Simulation summary

DFT-PBEsol run on UNi2In [Fm-3m], (110) surface, 6.8 Å film finished: calculated electronic band gap = 0.00 eV [lab value: bulk UNi2In (MnCu2Al type, Fm-3m): band gap 0 eV (a metal, no gap)]
DFT-HSE06 run on Mg4Ag5Zn, (110) film, about 9 Å thick, with Cd for the outermost Mg finished: calculated electronic band gap = 0.00 eV
DFT-r2SCAN run on rhombohedral diindium tritelluride(0001) slab [#167], film thickness 10.0 Å finished: calculated electronic band gap = 0.41 eV [lab value: bulk In2Te3 (F-43m): band gap 1.0 eV (298 K)]
DFT-PBEsol run on Sn3As2S6 [P-3], (10-11) surface, 13.2 Å film finished: calculated electronic band gap = 1.01 eV
DFT-PBEsol run on cubic Ta-Mo compound TaMo2 [#227] finished: calculated electronic band gap = 0.00 eV
DFT-HSE06 run on TaNi5 [C2/m], (100) surface, 7.6 Å film finished: calculated electronic band gap = 0.00 eV
DFT (LDA) run on orthorhombic ordered Sn0.75Ge0.25Te0.625Se0.375 [#71] finished: calculated electronic band gap = 0.00 eV
DFT (LDA) run on monoclinic ordered ZrMoSi0.5Ge0.5 [#11] finished: calculated electronic band gap = 0.00 eV
HLE17 run on monoclinic ZnCd5Se3Te2S [#6] finished: calculated electronic band gap = 1.24 eV
r2SCAN+D3(BJ)-ATM+SOC run on monoclinic Au-Ag-Zn compound Au3Ag2Zn2(001) slab [#12], film thickness 18.9 Å finished: calculated electronic band gap = 0.00 eV
DFT-HSE06 run on LiCu3Cl4 [I-42m] finished: calculated electronic band gap = 2.98 eV
DFT-HSE06 run on tetragonal LuSbO4 [#125] finished: calculated electronic band gap = 3.87 eV
HISS run on Pb2SnS3 [Pmmn], (010) surface, 12.4 Å film finished: calculated electronic band gap = 1.95 eV
DFT-HSE06 run on tetragonal Au2SiTe4(101) slab [#121], film thickness 10.4 Å finished: calculated electronic band gap = 0.00 eV
sX-LDA run on Zn5S3Se2 [Imm2], (010) surface, 9.7 Å film finished: calculated electronic band gap = 2.83 eV
DFT (LDA) run on Mg2Cd4S4TeSe [Cm] finished: calculated electronic band gap = 1.07 eV
DFT (LDA) run on tetragonal Ag-Sn compound Ag8Sn(001) slab [#139], film thickness 8.1 Å finished: calculated electronic band gap = 0.00 eV
r2SCAN+SOC run on monoclinic Ba-Cu-Sn compound BaCuSn(010) slab [#12], film thickness 8.7 Å finished: calculated electronic band gap = 0.00 eV
DFT-r2SCAN run on hexagonal Sr-Pd-Ga compound SrPd2Ga [#194] finished: calculated electronic band gap = 0.00 eV
DFT-HSE06 run on Ta2Al3 [Fdd2], (100) surface, 4.6 Å film finished: calculated electronic band gap = 0.00 eV
DFT-HSE06 run on monoclinic La-Ni-Ga compound La2Ni2Ga(100) slab [#15], film thickness 13.6 Å finished: calculated electronic band gap = 0.00 eV
DFT-HSE06 run on Pt2Au3 [R-3m], (10-11) surface, 4.9 Å film finished: calculated electronic band gap = 0.00 eV
HISS run on tetragonal Cr-Rh compound CrRh [#123] finished: calculated electronic band gap = 0.00 eV
HISS run on Ti2C, (100) film, about 10 Å thick finished: calculated electronic band gap = 0.00 eV